Simulation summary

r2SCAN on r2SCAN+rVV10 geometries predicts that an N atom (in BCl2H5HfN3; bonded to 2 H and Hf) of the adsorbed product of the step Hf-N-H* + BCl3 → Hf-N-BCl2* + HCl (earlier: HfCl4 binds at N-H and loses Cl as HCl, then NH3 replaces the grafted group's Cl with NH2, releasing HCl (three times)) on NH2/NH-terminated β-Si3N4(0001) with 6.0 NH2 nm⁻² and 6.0 NH nm⁻² (0.67 nm⁻² coverage) (remark: the product may have lower forms) has a ground-state q_Bader(N) of -1.38 e, a Bader charge of N with the core hole (hole charge included) of -1.25 e and a ΔN_Bader of the adsorbate (core-hole state minus ground state, overestimates charge transfer) of 0.19. r2SCAN on r2SCAN+rVV10 geometries gives a surface N atom (bonded to 3 Al, and to C of the adsorbate; 0.1 Å above the adsorbate-free surface's top heavy atom) beside reacted acetylacetone (enol) (split into C5H7O2 (on Al and N) and H (on N)) on bare (10-10) face of AlN (1.08 nm⁻² coverage) (remark: other products may be lower) a ground-state q_Bader(N) of -1.93 e and a Bader charge of N with the core hole (hole charge included) of -1.53 e. r2SCAN on r2SCAN+rVV10 geometries gives an N atom (in a molecule with no bond to the surface; bonded to 2 C and Hf; one of 3 alike) of intact adsorbed HfCp(NMe2)3 on amorphous SiO2 with 4.1 OH per nm² (coverage 0.69 per nm²) (remark: one small patch, and a learned potential made the glass; the surface is metastable, as it has a lower form; at best metastable, as a reacted form is lower) a ground-state q_Bader(N) of -1.28 e, a Bader charge of N with the core hole (hole charge included) of -1.20 e, a ΔN_Bader of the adsorbate (core-hole state minus ground state, overestimates charge transfer) of 0.06 and a highest minus lowest initial-state N 1s core-level shift (CLS) among like atoms of 0.34 eV. r²SCAN predicts that a S–vacancy defect pair (SN–VGa) in wurtzite GaN (charge -2, atom: N with 3 Ga at 1.85 Å, 2.1 Å from the defect) has a N Bader charge q (ground state) of -1.58 e and a change in N Bader charge relative to the perfect crystal of 0.03 e.